Computed values

crystal  space group  case  theory  remark  mean electron effective mass [m_e]
Hf₂S₃O  #4  under biaxial strain of +2.4% in the (001) plane, other dimensions fixed  DFT (PBE)  -  0.97
tantalum pentoxide  #65  uniaxial [010] strain of +1.5%  DFT (PBEsol)  doubtful  0.40
Cs₃Rb₂Br₂I₃  #139  uniaxial [001] strain of +2.4%  DFT (PBE)  -  0.35
SrPbF₄  #166  (0001) in-plane biaxial strain of -2%  DFT (PBE)  -  0.61
BST50  #160  (0001) in-plane biaxial strain of -2.4%  optB88-vdW  -  0.86
SnGeSiO6  P2  -  WC  -  0.49
Ga₄Se₃S  #187  -  PBE+D3(BJ)  -  0.16
MgCd₂ZnS₄  #156  uniaxial [112̄0] strain of +0.8%  DFT (PBEsol)  -  0.17